Ba2PdO3 (space group Immm), gap: HSE06, wavelength: 193, period: 100, width: 30, height: 150 / Meep, on r²SCAN with the gap of HSE06 / wire-grid polarisation extinction ratio for 193 nm light: 41.4 dB / optical transmission through the wire-grid polarizer (WGP) at 193 nm: 28 %
ThNi2Si2 (space group I4/mmm), (103) surface, no spin / r²SCAN / work function: 3.93 eV
tetragonal InAlTe2 (indium aluminum telluride) (space group I4/mcm), (310) surface / r²SCAN+rVV10 / surface energy: 0.34 J m⁻²
trigonal HgTe4 (mercury telluride) (space group P3_121) / r²SCAN+rVV10 / rigidity modulus: 16 GPa / modulus of elasticity: 38 GPa
rhombohedral intermetallic MgZr3Ni8 (space group R3m) / r²SCAN / cell volume per atom: 13.5 Å³ per atom
trigonal NaTlSe (sodium thallium selenide) (space group P3m1) / r²SCAN+rVV10 / cell volume per atom: 28.9 Å³ per atom
orthorhombic FeAlTiO5 (iron aluminum titanium oxide) (space group Cmc2_1) / r²SCAN+U (remark: without scattering by spins) / κph,a (300 K, r2SCAN+U BTE): 10.12 W/m-K / κ_lat,b (300 K, BTE, r²SCAN+U): 9.63 W/m-K / κL along c at 300 K (r2SCAN+U, phonon BTE): 12.14 W/m-K / maximum directional κL at 300 K from the r2SCAN+U phonon Boltzmann transport equation: 12.14 W/m-K / directionally averaged isotopically pure lattice thermal conductivity κ_lat at 300 K from the Boltzmann transport equation with r²SCAN+U: 10.65 W/m-K
Zn2SiSe4 (space group I-4), (103) surface / r²SCAN+rVV10 (remark: may be polar) / surface energy: 0.68 J m⁻²